Calculated properties

GGA-PBEsol gives trigonal Ga<sub>2</sub>Al<sub>4</sub>P<sub>5</sub>As in P3m1, #156 (-3% biaxial strain in the (0001) plane) a 50th-percentile optical transition energy of 4.589 eV, a ΔE vs. the undeformed cell of 22.93 meV/atom and a mean in-plane stress (negative in compression) of -6.064 GPa. SCAN0 predicts that Mg6SSeTe4 in P3m1 (+3.38% shear, axes [0001] and [11-20]) has a computed smallest direct gap of 3.622 eV. LDA predicts that triclinic C<sub>10</sub>H<sub>22</sub>MgN<sub>4</sub>O<sub>16</sub>P<sub>4</sub> in P-1, #2 (at 4 GPa) (remark: doubtful) has an electron effective mass of 6.21 mₑ. GGA-PBEsol predicts that tetragonal NbRu<sub>2</sub>Ni in P4/mmm, #123 (-1.2% biaxial strain in the (100) plane) has an electronic density of states near the Fermi level (within about 0.2 eV) of 0.816 states/eV per atom, a mean carrier speed at the Fermi energy of 4.335 10⁵ m/s, a ΔE vs. the undeformed cell of 5.595 meV/atom and a mean in-plane stress (negative in compression) of -5.458 GPa. r²SCAN predicts that C4H10Cl2N10Zn in C2/c (at 16 GPa) (remark: doubtful) has an electron effective mass of 2.83 mₑ. optB86b-vdW predicts that trigonal PtAg<sub>2</sub>CuIn<sub>2</sub> in P3m1, #156 (remark: doubtful: it includes the strain energy of another functional's geometry) has an enthalpy of formation of -0.09 eV per atom. PET-OMat-S (machine-learned potential) predicts that tetragonal Hf<sub>2</sub>Mn in I4/mmm, #139 (on the lattice of Ta2Mn) has a G<sub>H</sub> of 50.18 GPa, a VRH-averaged elastic modulus E of 138.7 GPa, an elastic stiffness constant C<sub>11</sub> of 324.3 GPa, an elastic stiffness constant C<sub>12</sub> of 126.4 GPa, an elastic stiffness constant C<sub>13</sub> of 143.8 GPa and an elastic stiffness constant C<sub>33</sub> of 292.4 GPa. PBEsol+D3(BJ) gives rhombohedral BaSrSbCl in R3m, #160 a V/N of 33.4 Å³/atom. MACE-MPA-0 (machine-learned potential) predicts that orthorhombic Sc<sub>6</sub>AlGaO<sub>2</sub> in Fmmm, #69 (-1.5% uniaxial strain along [010]) has a ΔE vs. the undeformed cell of 1.577 meV/atom and a uniaxial tensile stress (negative in compression) of -1.968 GPa. PET-OMat-S (machine-learned potential) gives a sheet of WMoS3Se (-2% uniaxial strain in its plane, at right angles to a shortest lattice vector) (remark: without LO-TO splitting) a highest-frequency Γ mode without LO–TO splitting of 433 cm⁻¹. rev-vdW-DF2 predicts that orthorhombic SnPtO<sub>4</sub> in Cmmm, #65 (-0.75% biaxial strain in the (100) plane) has a V/N of 11.6 Å³/atom. PBEsol+SOC gives monoclinic Sn<sub>2</sub>Ge<sub>2</sub>SeTe<sub>3</sub> in Cm, #8 (+3% shear strain between [010] and [001]) (remark: doubtful: the gap is so narrow that the bands may be crossed or inverted) a computed smallest direct gap of 0.333 eV. GGA-PBEsol gives orthorhombic Au<sub>2</sub>CuAlTe<sub>4</sub> in Aem2, #39 (at 0.5 GPa) a V/N of 27.8 Å³/atom. PET-MAD-S 1.6 (machine-learned potential) predicts that hexagonal Ta<sub>2</sub>SC in P6<sub>3</sub>/mmc, #194 has a V/N of 13.7 Å³/atom. r²SCAN predicts that NiPd4In in Cmmm (at 6 GPa) has a unit cell dimension a of 3.959 Å, a cell length b of 11.11 Å, a unit cell dimension c of 3.953 Å, a ρ<sub>calc</sub> of 11.45 g/cc, a mean nearest-neighbour distance of 2.678 Å and a minimum distance from Pd to its nearest neighbors of 2.677 Å. PET-OMAD-S (machine-learned potential) gives rhombohedral LaNa<sub>3</sub>S<sub>3</sub> in R-3, #148 a V/N of 25.4 Å³/atom. AM05 gives V3C in Pmmn (remark: doubtful: it includes the strain energy of another functional's geometry) an enthalpy of formation of -0.35 eV per atom. GW (G0W0 from HSE06) predicts that orthorhombic Cl in Cmce, #64 has a computed smallest direct gap of 6.043 eV. r²SCAN predicts that rhombohedral Sc<sub>3</sub>Y<sub>2</sub>Ga<sub>2</sub>N<sub>7</sub> in R3m, #160 has a computed E<sub>g</sub> of 0.80 eV. PET-OMat-S (machine-learned potential) gives rhombohedral Mg<sub>4</sub>Pt<sub>2</sub>PdAg in R-3m, #166 a G<sub>H</sub> of 23.95 GPa, a VRH-averaged elastic modulus E of 66.35 GPa, an elastic stiffness constant C<sub>11</sub> of 158.7 GPa, an elastic stiffness constant C<sub>12</sub> of 74.92 GPa, an elastic stiffness constant C<sub>13</sub> of 55.53 GPa and an elastic stiffness constant C<sub>33</sub> of 177.1 GPa. r2SCAN+D3(BJ)-ATM gives monoclinic BaSr<sub>3</sub>Pt<sub>4</sub>Te<sub>4</sub> in C2/m, #12 (-0.5% uniaxial strain along [010]) a ΔE vs. the undeformed cell of 0.165 meV/atom and a uniaxial tensile stress (negative in compression) of -0.418 GPa. GW (G0W0 from PBEsol) predicts that tetragonal K<sub>2</sub>CdGeTe<sub>4</sub> in I-42m, #121 has a computed E<sub>g</sub> of 1.51 eV. r²SCAN gives rhombohedral Al<sub>3</sub>MoC<sub>4</sub> in R-3m, #166 a V/N of 9.8 Å³/atom. SevenNet-0 (machine-learned potential) gives orthorhombic Sr<sub>4</sub>AuIn<sub>3</sub> in Pmm2, #25 (remark: without LO-TO splitting) a highest-frequency Γ mode without LO–TO splitting of 102 cm⁻¹.